Computed values

[r²SCAN+rVV10 on rev-vdW-DF2 geometries] bare rutile TiO2(110), ordered monolayer of the sulfonic acid C12H26O3S (R-SO3H → RSO3* + H*, R = dodecyl, H* on a surface anion) (remark: not checked against measurements; sensitive to the slab's thickness; a small difference, which magnifies errors; at one density or more, not every molecule is bonded to the surface; at one density or more, protons moved, so the layer isn't quite the equation's product): incremental reaction energy per added molecule (3.49 → 5.23 nm⁻², negative if exothermic) = -1.6 eV
[HSE06] monoclinic hafnium oxide (#14), Lu–Sn defect pair (Lu_Hf–Sn_Hf), charge +1, spin 1, about C1 symmetry, nucleus: O with 3 Hf at 2.14 to 2.21 Å and 1 O at 2.26 Å, 4.52 Å from the atom with the most spin: oxygen-17 hyperfine interaction tensor eigenvalue closest to zero = 19.8 MHz, oxygen-17 hyperfine interaction tensor eigenvalue with the middle absolute value = 20.1 MHz, principal component of A(¹⁷O) with the largest absolute value = -123 MHz, core contribution to the ¹⁷O Fermi contact term = 40.9 MHz